amorphous indium gallium zinc oxide with an atomic ratio of In:Ga:Zn = 1:1:4, O atom (of those within 4 Å) whose 1s level changes most at interstitial H (charge -1); r2SCAN ΔSCF (remark: not checked against measurements; a learned potential made the glass; without the cell's charged background, about 0.2 eV higher per unit of positive charge; some sites include a lasting rearrangement of the glass; most sites probably have a lower form); ΔEB(O 1s) relative to the O average in the defect-free film (mean of 24 sites): -0.38 eV; O 1s core-level binding energy shift relative to the O average in the defect-free film (minimum over 24 sites): -1.17 eV; O 1s core-level binding energy shift relative to the O average in the defect-free film (maximum over 24 sites): 0.82 eV; average O 1s BE shift for the 3 sites with 1 Ga and 3 Zn nearest neighbors (vs. the O mean in the defect-free film): 0.11 eV; O 1s core-level shift (CLS) averaged over the 3 sites with 1 In, 1 Ga and 1 Zn as bonded neighbours, referenced to the mean O binding energy in the defect-free film: -0.19 eV
amorphous SiO2 with 2.1 OSiMe3 and 2.1 OH per nm², O atom (in C7H6O; bonded to C, and to Si of the surface) of reacted benzaldehyde (turned into C8H9O (with CH3 from the slab, on Si)), coverage 0.69 per nm²; r2SCAN ΔSCF on r2SCAN+rVV10 geometries (remark: not checked against measurements; one small patch, and a learned potential made the glass; the surface is metastable, as it has a lower form; other products may be lower); core-level O 1s binding-energy shift (relative to O bonded to C in gaseous benzaldehyde): -0.62 eV; initial-state part of the O 1s shift (relative to O bonded to C in gaseous benzaldehyde): -0.13 eV; final-state (screening) part of the O 1s shift (relative to O bonded to C in gaseous benzaldehyde): -0.49 eV
SiO₂/Si(001) stack, O atom (bonded to 2 Si at 1.61 to 1.63 Å with an angle of 152°; 3.2 Å from the defect's centre; 0.4 Å into the amorphous SiO2 from the interface) at a regular Si-Si bond with added H (charge +1; 0.1 Å into the Si from the interface) in a stack; PBEsol ΔSCF on HSE06 geometries (remark: atoms' shifts narrowly missed their lab check; one small model of the interface; the passivant doesn't stay bonded at the defect; the named bond stays whole, and another breaks); O 1s XPS peak shift toward higher binding energy from the average position inside the amorphous SiO₂ before the defect is introduced: -0.37 eV; initial-state component of the O 1s binding-energy shift, referenced to the average peak position inside the pristine a-SiO₂: 0.78 eV; final-state contribution to the O 1s core-level shift relative to the mean line inside defect-free amorphous SiO₂: -1.15 eV
amorphous HfO2 on amorphous InGaZnO4, O atom (bonded to 4 Hf at 2.20 to 2.46 Å; 1.3 Å from the defect's centre; 3.0 Å into the amorphous HfO2 from the interface) at an O vacancy (charge +2; 3.7 Å into the amorphous HfO2 from the interface) in a stack; HSE06 ΔSCF (remark: atoms' shifts narrowly missed their lab check; one small model of the interface; includes a wider rearrangement of the stack); O 1s core-level shift relative to the same atom in the defect-free structure: 0.63 eV
all-amorphous HfO₂-on-InGaZn₄O₇ stack, O atom (bonded to 1 Si at 1.70 Å, 1 Ga at 1.99 Å and 1 In at 2.14 Å; bonded to the added Si; 3.3 Å into the amorphous InGaZn4O7 from the interface) at Si on Zn's site with added H (charge +3; 3.7 Å into the amorphous InGaZn4O7 from the interface) in a stack; r2SCAN ΔSCF on HSE06 geometries (remark: atoms' shifts narrowly missed their lab check; one small model of the interface; includes a wider rearrangement of the stack); O 1s core-level shift relative to the same atom in the defect-free structure: 2.08 eV
amorphous Ga-Zn-O with Ga:Zn = 5:1, O atom (neighbours Ga at 1.79 Å (which has 4 O), Zn at 1.94 Å (5 O), Ga at 1.97 Å (6 O)), defect-free, melt-quenched sample 3; LAK ΔSCF on r2SCAN geometries (remark: not checked against measurements; a learned potential made the glass); O 1s core-level binding energy shift relative to the O average in the defect-free film: -0.31 eV
amorphous indium gallium zinc oxide with an atomic ratio of In:Ga:Zn = 4:2:3, O atom (neighbours Zn at 1.90 Å (which has 4 O), Zn at 1.95 Å (4 O), In at 2.20 Å (5 O), In at 2.32 Å (6 O); 2.52 Å from the defect) at an O vacancy with one H 3.4 Å away (charge -1; as H on metal; the missing O was bonded to 1 In, 1 Ga and 2 Zn; the metals nearest to the vacant site are In at 1.4 Å, In at 2.1 Å, In at 2.1 Å, Zn at 3.0 Å and Ga at 3.4 Å); HSE06 ΔSCF on r2SCAN geometries (remark: not checked against measurements; a learned potential made the glass; metals trap two of the electrons, and in HSE06 such forms are almost never as stable as charge +1; without the cell's charged background, about 0.2 eV higher per unit of positive charge); O 1s core-level binding energy shift relative to the O average in the defect-free film: -0.69 eV
amorphous In-Ga-Zn oxide (In:Ga:Zn = 1:4:1), O atom (of a hydroxyl; neighbours Ga at 1.93 Å (which has 5 O), In at 2.30 Å (6 O); H at 0.967 Å; 0.97 Å from the defect) at interstitial H (charge +1; as a hydroxyl; nearest metals Ga at 2.4 Å, In at 2.8 Å, Ga at 2.8 Å, Ga at 3.0 Å and In at 3.1 Å); LAK ΔSCF on r2SCAN geometries (remark: a learned potential made the glass; without the cell's charged background, about 0.2 eV higher per unit of positive charge); O 1s core-level binding energy shift relative to the O average in the defect-free film: 1.58 eV
clean a-InGaZnO₄ slab, O atom (bonded to C; one of 5 alike) of intact adsorbed dicobalt hexacarbonyl tert-butylacetylene, coverage = 0.86/nm2; PBEsol ΔSCF on r2SCAN+rVV10 geometries (remark: not checked against measurements; one small patch, and a learned potential made the glass; less sure, as electrons probably drifted into a level that the hole pulls down); core-level O 1s binding-energy shift (relative to O bonded to C in gaseous CCTBA): -0.21 eV
hydroxylated α-Al₂O₃(0001) surface with 15.3 bridging OH groups per nm², O atom (in Cl3HOW; bonded to H and W; accepting an H bond from O) of the adsorbed product of the step O-WCl4* + H2O → O-WCl3(OH)* + HCl (earlier: WCl5 binds at O-H and loses Cl as HCl), coverage = 0.73/nm2; HSE06 ΔSCF on r2SCAN+rVV10 geometries (remark: not checked against measurements; the product may have lower forms); EB(O 1s) − EB(O 1s of O bonded to 2 H in gas-phase H₂O): -4.38 eV
Si(100)-(2×1), with one OH and one H on each dimer, and every OH on the same side of the row, O atom (in a molecule with no bond to the surface; bonded to C; accepting an H bond from O) of intact adsorbed EtCOOH, coverage 0.85 per nm²; PBEsol ΔSCF on r2SCAN+rVV10 geometries (remark: not checked against measurements; the surface is metastable, as it has a lower form; at best metastable, as a reacted form is lower); gas-phase-referenced O 1s CLS (EtCOOH, O bonded to C): -1.52 eV
amorphous In-Ga-O with In:Ga = 1:5, O atom (of a hydroxyl; neighbours Ga at 1.89 Å (which has 4 O), Ga at 1.90 Å (4 O); H at 1.018 Å; 1.02 Å from the defect) at interstitial H (charge +1; as a hydroxyl; nearest metals Ga at 2.3 Å, Ga at 2.5 Å, Ga at 2.6 Å, Ga at 3.0 Å and Ga at 3.2 Å); HSE06 ΔSCF on r2SCAN geometries (remark: a learned potential made the glass; without the cell's charged background, about 0.2 eV higher per unit of positive charge); O 1s core-level binding energy shift relative to the O average in the defect-free film: 1.38 eV